With rev-vdW-DF2, we obtain for Al(N(CH3)2)(iPr-amd) adsorbed on Al-terminated Ni2Al3(10-11) (iPr-amd: N,N'-diisopropylacetamidinate) a maximum C-N bond length within the adsorbate of 1.57 angstrom.